We ran r²SCAN+rVV10 on a two-dimensional (2D) nanosheet of rhombohedral GeTiSe3 in No. 148 (2 layers thick) and found that its CBM depth below vacuum is 5.06 eV.
We ran r²SCAN+SOC on hexagonal PbZnCa in No. 186 and found that its formation energy is -0.50 eV/atom.
When trigonal Zn2Au2YMg in No. 164 is calculated with DFT (r2SCAN), the unit-cell parameter a is 4.457 angstrom, the lattice parameter c is 6.597 angstrom, the density is 9.332 g/cm3, the average nearest-neighbor distance is 2.727 angstrom and the minimum nearest-neighbour distance is 2.576 angstrom.
When Sr2MgS2Br2 in I4/mmm is calculated with PET-MAD-S 1.6 (machine-learned potential), the volume is 27.0 Å^3/atom.
We ran DFT (r2SCAN) on Si substituting for As in Ti4As3 in I-43d (1 in 12) and found that its unit-cell parameter a is 7.659 angstrom, its average bond length at the dopant site (8 nearest neighbors) is 2.623 angstrom and its relative variation of the volume per atom is -0.369 %.
When the orthorhombic NbVO4 (100) surface in No. 35 (slab thickness = 13.1 Å) is calculated with DFT (r2SCAN), the E_vac − E_F is 4.72 eV.
When the tetragonal Sn2Pb3SSe4 (100) surface in No. 139 (slab thickness = 4.2 Å) is calculated with HSEsol (remark: doubtful: it includes the strain energy of another functional's geometry), the surface energy γ is 0.21 J/m².
When the neutral C interstitial in monoclinic CuPd8Y3 in No. 8 (supercell of 36 atoms) is calculated with hybrid DFT (HSE06), the N(E) within ~0.4 eV of E_F is 0.313 states/eV per atom.
When Ga substituting for In in Mg6RhIn2 in P31m (1 in 12) is calculated with DFT (r2SCAN) (remark: doubtful), the N(E) within ~0.4 eV of E_F is 0.351 states/eV per atom.
We ran GAM on a Ga atom occupying a Si lattice site in orthorhombic WHfSi in No. 62 (substituted fraction x = 1/8) (remark: doubtful: it includes the strain energy of another functional's geometry) and found that its substitutional energy is 1.49 eV.
When the tetragonal Ag4Au5 (100) surface in No. 139 (slab thickness = 4.3 Å) is calculated with r²SCAN+D4, the surface energy γ is 1.39 J/m².
We ran PET-OMAD-S (machine-learned potential) on orthorhombic Ru2Lu3Ge3 in No. 63 and found that its formation energy is -0.76 eV/atom.
When the monoclinic Ca2N2I (010) surface in No. 15 (slab thickness = 8.1 Å) is calculated with hybrid DFT (HSE06) (remark: doubtful: this k-mesh is coarse for a metal), the ionization energy is 3.50 eV.
When Fe3Ni5 in Cmmm is calculated with MEAM (force field), the volume is 11.4 Å^3/atom.
We ran DFT (r2SCAN) on tetragonal Ti3HfC2N2 in No. 123 and found that its unit-cell parameter a is 4.392 angstrom and its lattice parameter c is 4.342 angstrom.
When a neutral Ca-on-Y antisite defect in rhombohedral YCaSeS in No. 160 (supercell of 28 atoms) is calculated with DFT (LDA), the N(E) within ~0.4 eV of E_F is 0.327 states/eV per atom.
When a Ti atom occupying a Mo lattice site in rhombohedral MoV7 in No. 166 (substituted fraction x = 1/4) is calculated with MS-PBEl, the N(E) within ~0.4 eV of E_F is 1.508 states/eV per atom.
We ran DFT-PBEsol on the tetragonal Ru3MoSi2 (110) surface in No. 123 (slab thickness = 8.1 Å) and found that its N(E) within ~0.2 eV of E_F is 0.557 states/eV per atom.
We ran HISS on the rhombohedral Lu2O3 (0001) surface in No. 167 (slab thickness = 7.4 Å) and found that its CBM depth below vacuum is 1.04 eV. In experiments on Lu2O3 (Ia-3), the electron affinity is 2 eV.
We ran DFT-PBEsol on hexagonal CuKTe in No. 194 and found that its formation energy is -0.55 eV/atom.
When the orthorhombic Al2IrLa (001) surface in No. 63 (slab thickness = 14.6 Å) is calculated with optB88-vdW, the N(E) within ~0.2 eV of E_F is 0.631 states/eV per atom.
We ran hybrid DFT (HSE06) on Au substituting for Si in Mg2SiO4 in Cmc21 (1 in 10) and found that its computed largest E_g near the Fermi energy is 2.652 eV, its computed HOMO-LUMO gap is 2.152 eV, its total magnetic moment per cell is 1 Bohr magnetons and its largest atomic spin magnetic moment is 0.414 Bohr magnetons. When undoped Mg2SiO4 (forsterite, Pnma) is measured, the band gap is 8.7 eV (300 K, normal-incidence specular reflectance).
When the (010) surface of Sc3AsSe2 in C2/m (5.7 Å film) is calculated with vdW-DF2 (remark: doubtful: it includes the strain energy of another functional's geometry), the surface energy γ is 1.06 J/m².
When a neutral Ni-on-Rh antisite defect in tetragonal NiRh2Ti in No. 123 (32-atom supercell, referenced to the pure elements) is calculated with DFT (LDA) (remark: doubtful: it includes the strain energy of another functional's geometry), the E_f is 0.41 eV.
We ran Hartree-Fock on monoclinic Bi2PbTe2Se2 in No. 10 (remark: doubtful: it includes the strain energy of another functional's geometry) and found that its ΔE_mix vs. R-3m PbBi2Te4 and R-3m PbBi2Se4 is 26.76 meV atom⁻¹.
We ran rev-vdW-DF2 on substitutional Pb (site 1 of 2) in ST12 Ge (substituted fraction x = 1/48) (remark: doubtful: it includes the strain energy of another functional's geometry) and found that its substitutional energy is 0.85 eV.
When a P atom occupying a S lattice site in tetragonal Ba2S in No. 129 (substituted fraction x = 1/8) is calculated with DFT (r2SCAN), the unit-cell parameter a is 4.576 angstrom, the lattice parameter c is 12.86 angstrom, the average bond length at the dopant site (6 nearest neighbors) is 3.183 angstrom and the relative variation of the volume per atom is 1.361 %.
When monoclinic Hg6S5Se in No. 8 is calculated with Stillinger-Weber (force field), the volume is 25.6 Å^3/atom.
We ran DFT-PBEsol on P substituting for Sb (6-fold site) in a sheet of Bi2Sb2S3Se3 (1 in 12) (remark: doubtful) and found that its CBM depth below vacuum is 4.57 eV.
We ran HISS on the tetragonal GaPdNb (110) surface in No. 107 (slab thickness = 8.2 Å) and found that its E_vac − E_F is 4.29 eV.
When a neutral vacant Ga site in tetragonal Ga2ZrMg in No. 123 (supercell of 32 atoms) is calculated with r²SCAN+D3(BJ)-ATM, the N(E) within ~0.4 eV of E_F is 0.305 states/eV per atom.
We ran DFT-PBEsol on Sc4HfAl2 in R-3m (remark: without LO-TO splitting) and found that its top zone-centre optical mode is 312 1/cm.